First-principles data

## yttrium tungsten nitride YWN2 [#62], carbon-on-nitrogen substitution (CN) (next to 3 W and 3 Y), substitution level 1/16
r2SCAN results
substitution energy: 1.88 eV

## chalcopyrite AlAgTe2, phosphorus-on-silver substitution (PAg), substitution level 1/8
SG4 results
remark: doubtful: it includes the strain energy of another functional's geometry
substitution energy: 2.09 eV